Computed values

Within transition-state theory on PBEsol with r²SCAN+rVV10's prefactor, a single Au adatom on 1.5% biaxially tensile-strained Cu(111) (remark: not checked against measurements; only a scale, as the barrier is under 3 kT) is found to have a jump rate per path along the easiest diffusion direction at 25 °C of 7.9e+10 s⁻¹, a jump rate per path along the easiest diffusion direction at 100 °C of 1.4e+11 s⁻¹, a jump rate per path along the easiest diffusion direction at 250 °C of 2.6e+11 s⁻¹ and a jump rate per path along the easiest diffusion direction at 400 °C of 3.6e+11 s⁻¹.